* NaReO3 in #11: DFT (r2SCAN) elastic shear modulus 73 GPa, elastic modulus 180 GPa
* Y6NiGa3Ge2(001) surface in #11: RPBE E_ads(N) from RPBE -1.44 eV